* SnNiLa2S6 (#2): r2SCAN+rVV10 cell volume per atom 20.6 A^3/atom
* ZnAl2Se4 (zinc aluminum selenide) (#112): DFT (r2SCAN) modulus of elasticity in shear 9 GPa, Young's modulus E 23 GPa
* CrVO5P (#15): DFT (r2SCAN) bulk modulus K 173 GPa
* Te2S3 (#154): r2SCAN+rVV10 ΔHf 0.04 eV atom⁻¹
* Pd14CoTi4Sc (#123), double counting: fixed, bands: pbesol, kelvin: 600: PBEsol+DMFT at 600 K with a fixed double counting, paramagnetic computed paramagnetic-phase band gap from dynamical mean-field theory 0.0 eV, effective mass enhancement from dynamical mean-field theory 1.60, DMFT Sommerfeld coefficient per mole of formula units 30.9 mJ/(mol K²), largest long-time local moment (z component, paramagnetic DMFT) 1.55 μB, maximum DMFT instantaneous local moment √⟨m_z²⟩ 1.83 μB
* AlMn9Nb3Sc2 (#74), (010)-oriented surface: DFT-PBEsol surface energy per unit area 2.78 J m-2
* Fe2CsO4 (#182): r2SCAN+U max. atomic moment 3.41 μB, μ_0M_s 0.00 T, magnetic energy difference ΔE = E_other − EFM (lowest-energy other order) -176 meV per magnetic atom
* CdCa2O3 (#139): G0W0 from HSE06 minimum direct energy gap Eg from HSE06-based G₀W₀ 4.58 eV, Eg^dir − Eg (HSE06+G0W0) 0.80 eV
* HfCuKS3 (#63): DFT (r2SCAN) cell volume per atom 21.3 A^3/atom
* BiCu (#166): optB86b-vdW (remark: with spin-orbit coupling) decomposition energy (negative if stable) 138 meV atom⁻¹
* Sm2La3Ca11O14 (#99): r2SCAN0 cell volume per atom 15.7 A^3/atom
* RuY3Sb4 (#122): the learned potential PET-MAD, at its own relaxed structure and not DFT's MLIP-relaxed volume 27.09 A^3/atom, formation energy from a machine learning potential at its own optimized geometries -0.826 eV atom⁻¹, MLIP energy above competing phases (MLIP-relaxed structures) 279 meV atom⁻¹